DFT results

| formula | method | remark | result |
|---|---|---|---|
| single Ru atom on free-standing ML 1T-PtS$_{2}$ with a top-bottom S vacancy pair at the shortest possible separation | RPBE on r2SCAN+rVV10 geometries | the same calculation in r2SCAN+rVV10 missed its lab check; the empty opening is metastable | energy of the transition state for crossing the sheet, with the free atom as zero -3.07 eV; energy of the penetration transition state referenced to the adatom on the pristine sheet -0.37 eV |
| isolated Re atom on free-standing monolayer 1H-MoS$_{2}$ containing a tilt grain boundary of misorientation angle 21.8° made of 5- and 7-membered rings with Mo-Mo homoelemental bonds | HSE06+rVV10 on r2SCAN+rVV10 geometries | the same calculation in r2SCAN+rVV10 missed its lab check; the saddle is unconfirmed; a second code binds it more weakly | energy of the transition state for crossing the sheet, with the free atom as zero -5.72 eV |